{"formula": "amorphous InGaZnO4 of low density (5.53 g/cm³)", "case": "O atom (bonded to 1 In, 1 Ga and 1 Zn at 1.83 to 2.18 Å), defect-free, quenched sample 3", "xc": "r²SCAN with semicore states", "remark": "such values missed their lab check; a learned potential made the glass", "¹⁷O quadrupole coupling C_Q (eQV_zz/h) [MHz]": 4.47}